DFT results

We ran r2SCAN on the (101) surface of CuGeAsTe (Pmn21) and found that its surface energy is 0.45 J/m². When B1 SrO is calculated with DD-r2SCANH with spin-orbit coupling, the excess of the least direct gap over the band gap by DD-r2SCANH is 0.08 eV. When LaAsSe₄ (P1̄) is calculated with rev-vdW-DF2, the theoretical least direct gap is 0.38 eV. We ran r2SCAN on an interstitial N atom (Nᵢ) in Gd₂W₄O₁₅ (P2₁/c) (remark: with one O atom pushed out of its site) and found that its binding energy of one added N atom is -3.57 eV and its volume that one added N atom takes up is 7.6 Å³. We ran r2SCAN on Mn7GaN (P4mm) (remark: the magnetic order is undecided) and found that its magnetic moment is 0.37 μB per atom. We ran r2SCAN+rVV10 on Hf2MoO6 (P21/c) and found that its shear modulus is 113 GPa and its Young's modulus is 295 GPa. We ran r2SCAN+rVV10 on Y₂S₃ (R3̄m) and found that its barrier to sliding is 1.43 meV/Å². When CaMn₂Ge₂(105) surface (I4/mmm) is calculated with r2SCAN, the surface energy is 1.12 J/m². When BaZnIn (Pnma) is calculated with r2SCAN+rVV10, the formation energy is -0.43 eV per atom. We ran r2SCAN on Pd7TlGe2 (I4/mmm) and found that its magnetic moment is 0.00 μB per atom. When MnFeGa (P6₃/mmc) is calculated with r2SCAN, the largest atomic moment is 3.50 μB, the magnetisation is 1.75 T, the size of the spin polarisation at Fermi level is 71 % and the lead of parallel spins over the best other order is 30 meV per magnetic atom. We ran r2SCAN on Sc3GeN (P4/mbm) and found that its largest atomic moment is 0.16 μB, its magnetisation is 0.12 T, its size of the spin polarisation at Fermi level is 11 % and its lead of parallel spins over the best other order is 11 meV per magnetic atom. When Ta₃NbW (C2/m) is calculated with r2SCAN, the volume is 17.5 Å³ per atom. When the (11-20) surface of K3Bi2I6Br3 (P-3m1) is calculated with r2SCAN+rVV10 (remark: perhaps lowered by a distortion), the surface energy is 0.14 J/m². When Zn₂GaPN₄ (I4̄) is calculated with HSE06, the theoretical band gap is 3.88 eV. We ran HSE06 on PbTi₂O₆ (Pbcn) and found that its theoretical band gap is 3.35 eV. We ran r2SCAN+rVV10 on Mg₂Ga₂Te₅ (P3̄m1) and found that its bulk modulus is 32 GPa. When MgCdSeS (Pna21) is calculated with r2SCAN, the bulk modulus is 55 GPa. When Ba₃Pt₄As₄(015) surface (Immm) is calculated with r2SCAN, the surface energy is 0.66 J/m². We ran HSE06 on InSb₃Te₆ (R3̄m) and found that its theoretical band gap is 0.00 eV. When 2H-YCuO₂(101̄0) surface (P6₃/mmc) is calculated with r2SCAN, the ionization energy is 4.85 eV. When Sr₂MnSi₂O₇ (P4̄2₁m) is calculated with r2SCAN+U+rVV10, the magnetic moment is 0.00 μB per atom. When ZnRhB₄C₁₆N₁₆ (C2/m) is calculated with r2SCAN+rVV10, the bulk modulus is 22 GPa. When Tb₃GeSe₂ (Immm) is calculated with r2SCAN, the shear modulus is 52 GPa and the Young's modulus is 128 GPa. We ran r2SCAN on Cs3Mo15Te17 (P63/m) and found that its volume is 29.1 Å³ per atom. When MnN(111) surface (F4̄3m) is calculated with r2SCAN (remark: on the Mn side of (111), nearest to Mn), the energy of CH4's fragments side by side in r2SCAN is 0.05 eV. When Ti₆SiC₄ (P6₃/mmc) is calculated with r2SCAN, the volume is 12.0 Å³ per atom. When an interstitial He atom (Heᵢ) in Mo₂Si (I4/mcm) is calculated with r2SCAN, the binding energy of one added He atom is -4.23 eV, the volume that one added He atom takes up is 6.8 Å³ and the change of the cell's net moment with one He atom added is 0.00 μB. We ran r2SCAN with the RPA's correction on a neutral Fe vacancy defect (VFe) in ErFe₂Si₂ (I4/mmm) and found that its energy of a vacancy of Fe with the RPA's correction is 1.95 eV. We ran r2SCAN on a dilute Tc solute in Hf3TiN4 (R-3m) and found that its heat of solution of Tc is 1.32 eV, its heat of solution of Tc at saturation is 1.45 eV and its change of volume by one atom of Tc is -2.6 Å³. When wolframite InTaO₄ (P2/c) is calculated with PBEsol's bands and phonons, by Fröhlich's formula, the Fröhlich coupling α of the more strongly coupled carrier is 3.1. When Ti₃Ru₄Si (P4/mmm) is calculated with r2SCAN, the formation energy is -0.88 eV per atom.